Task: estimate the HSE12s result for Si2STeSe2 in Cm (remark: doubtful: it includes the strain energy of another functional's geometry).
Answer: energy of mixing from Si2SSe3 and Si2STe3 in the Cm structure 7.395 meV/atom